We ran r2SCAN+rVV10 on the etch step CH3Cl(g) → CH3 (on 1 S) + Cl (on 1 Zn) (CH3Cl breaking its C-Cl bond) on bare zinc-blende ZnS(110) (1.22 nm² cell) (remark: not checked against measurements) and found that its barrier height measured from the adsorbed state is 0.97 eV, its transition-state energy vs. reactants at infinite separation is 0.38 eV, its E_a,rev is 0.98 eV and its max_(i<j) (E_j − E_i) along the reaction path is 0.97 eV. When the etch step (*N)2(*NH)Si(CH3) + H2O(g) → (*N)2(*NH)Si(OH) + CH4(g) (H2O replacing CH3) on β-phase Si3N4 (0001) surface functionalized with NH2 at 6.0 groups/nm² and NH at 6.0 groups/nm² (simulation box with 1.50 nm² in-plane area) is calculated with rev-vdW-DF2//r2SCAN+rVV10 (remark: r2SCAN+rVV10 missed its lab check on barriers; a lower path may exist; the saddle may be that of another motion), the barrier height ΔE‡ above the adsorbed pre-reaction complex is 2.78 eV, the relative TS energy (separated reactants = 0) is 2.31 eV and the E(TS) − E(adsorbed products) is 3.94 eV. When the etch step (*O)SiF3 + HF(g) + HF(g) → *OH + HF(g) + SiF4(g) (HF breaking the last Si-O back bond, with a second HF as the proton's relay; once the site has reacted with 2 HF) on a-SiO2 with a free-OH surface coverage of 1.4 groups/nm² (Si site, reactant r(Si-F) = 1.56, 1.57, 1.58 Å and r(Si-O) = 1.59 Å, rupture of the 1.59 Å bond, A_cell = 1.45 nm²) is calculated with HSE06-D3(BJ)//r2SCAN+rVV10 with a ωB97M-V cluster correction (remark: r2SCAN+rVV10 missed its lab check on barriers; a lower path may exist; one patch of a glass that a learned potential made; one site of one small amorphous model; the barrier may be largely the molecule's release from another site; the surface is metastable, as it has a lower form), the barrier height ΔE‡ above the adsorbed pre-reaction complex is 1.53 eV, the relative TS energy (separated reactants = 0) is 0.33 eV and the E(TS) − E(adsorbed products) is 1.27 eV. We ran r2SCAN+rVV10 on the reaction N-H* + N-Al(NH2)2* → (N)2Al(NH2)* + NH3 (condensation; following N-H* + AlMe3 → N-AlMe2* + CH4 and then N-AlMe2* + NH3 → N-AlMe(NH2)* + CH4 and then N-AlMe(NH2)* + NH3 → N-Al(NH2)2* + CH4; the grafted Al is bonded to one N and one NH2 of the surface) on (NH2 + H)/AlN(10-10) at a coverage of one NH2 on each surface Al and one H on each surface N (simulation box cross-sectional area: 0.93 nm2) (remark: not checked against measurements; may be largely strain) and found that its activation energy E_a is 0.58 eV and its E(TS) − E(adsorbed products) is 0.26 eV. We ran rev-vdW-DF2//r2SCAN+rVV10 on the reaction O-H* + ZrI4 → O-ZrI3* + HI (first ligand exchange) on monoclinic HfO2(-111) bearing 2.3 terminal OH and 2.3 bridging OH per nm² (hydroxylated) (simulation box cross-sectional area: 1.31 nm2) (remark: r2SCAN+rVV10 missed its lab check on barriers; other bonds change too) and found that its E_a from the initial state of the path is 1.04 eV, its relative energy of the TS (separated reactants = 0) is -1.45 eV, its backward barrier from an intermediate is 1.26 eV and its overall activation energy (maximum energy increase from any state to any later state, including desorption) is 1.21 eV. When the reaction Ti-O + NH3 → Ti-NH2 + H-O of one molecule with one Ti-O bond in amorphous SrTiO3 network (bond with the minimum transition-state energy among those sampled) is calculated with r2SCAN+rVV10 (remark: barely checked against measurements; a learned potential made the glass; probably about 0.2 eV too low, to judge by coupled cluster on molecules; the search is unsure in glasses with a metal; the attacked bond doesn't fully break), the E_a (from the molecule's lowest state next to the bond) is 0.17 eV. When the ligand transfer O* + SOF2 → O-SOF* + F*, which hands F to a top Mg atom (originally bonded to 5 O) on bare MgO(100) surface (periodic surface cell, 1.41 nm² in area) is calculated with RPBE//r2SCAN+rVV10 (remark: not checked against measurements; other bonds change too; the saddle may be that of another motion), the barrier height measured from the adsorbed state is 1.02 eV and the transition-state energy vs. reactants at infinite separation is 0.27 eV. We ran r2SCAN+rVV10 on the reaction O-H* + Si(NMe2)4 → O-Si(NMe2)3* + HNMe2 (first ligand exchange) on hydroxylated α-Al2O3(0001) with 15.3 bridging OH per nm² (simulation box cross-sectional area: 1.37 nm2) (remark: this method missed its lab check on barriers) and found that its intrinsic activation energy (adsorbed state to transition state) is 2.60 eV, its relative energy of the TS (separated reactants = 0) is 1.71 eV, its E(TS) − E(adsorbed products) is 2.73 eV and its overall activation energy (maximum energy increase from any state to any later state, including desorption) is 2.60 eV.